{"compound": "GaAl2As3", "space_group": "Pmn21, no. 31", "system": "(100) surface, 12.1 Å film", "method": "HSE06 hybrid DFT", "CBM depth below vacuum [eV]": 4.02}
{"compound": "Cs2KRhF6", "space_group": "Fm-3m", "system": "(110) surface, 12.7 Å film", "method": "r2SCAN meta-GGA", "CBM depth below vacuum [eV]": 2.54}
{"compound": "Ba2Se3", "space_group": "P-1, no. 2", "system": "(010) surface, 19.6 Å film", "method": "r²SCAN+SOC", "CBM depth below vacuum [eV]": 1.84}
{"compound": "GaVO4", "space_group": "C2/m, no. 12", "system": "(001) surface, 18.6 Å film", "method": "r²SCAN+D3(BJ)-ATM", "CBM depth below vacuum [eV]": 4.83}